First-principles data

| Compound | Space group | Theory | Remark | Result |
|---|---|---|---|---|
| Cs$_2$PrSmS$_4$ | P2/m, monoclinic | DFT-HSE06 | 4f levels left out | computed band gap 2.99 eV |
| K2Co(OH)6 | R-3 | DFT-HSE06 | - | computed lowest direct bandgap 3.52 eV |
| Ba4HfAs4 | P42/nmc | DFT-HSE06 | - | computed band gap 1.38 eV |
| SrAg2Sn2 | I4/mmm | DFT-r2SCAN | - | real part ε$_1$ of the complex permittivity for 633 nm light -12; ε$_2$ at 633 nm 6.1 |